Simulation summary

We ran r²SCAN on Zr₅CuBi₃ (213̄0) (space group #193) and found that its surface energy is 1.18 J/m2.
When Sc₃IrO (010) (space group #63) is calculated with r²SCAN, the surface energy is 1.27 J/m2.
When the (110) surface of La5Si3 (space group C2/m) is calculated with r²SCAN, the surface energy is 0.92 J/m2.
We ran r²SCAN+rVV10 on Mg₄MnTe₄Se (space group #82) and found that its magnetization M is 0.00 μ_B/atom.